Computed values

Formula & Case & Functional & Remark & Result \\
\hline
β-Ga2O3 & defect pair of substitutional calcium on the gallium site and substitutional silicon on the gallium site, charge 0, at a 6-fold site of Ga and a 4-fold site of Ga, C1 symmetry, local vibrational mode: the 2nd highest of 4 & RPBE at r2SCAN's lattice & its lab check passed, but had no case like this & harmonic wavenumber 887 cm-1 \\
diamond (C) & defect pair of a substitutional boron dopant and a substitutional germanium dopant, lowest-energy structure taken separately for each charge & r²SCAN & the pair may not be bound & relaxation volume (charge -1, Fermi level at the valence band top) 12.7 Å³; relaxation volume (charge -1, Fermi level at the conduction band bottom) 11.9 Å³; slope of the formation energy with tensile biaxial strain in the (001) plane (charge -1, Fermi level at the valence band top) -638 meV/%; slope of the formation energy with tensile strain under uniaxial stress along [110] (charge -1, Fermi level at the valence band top, minimum over orientations) -316 meV/%; slope of the formation energy with tensile strain under uniaxial stress along [110] (charge -1, Fermi level at the valence band top, maximum over orientations) -314 meV/% \\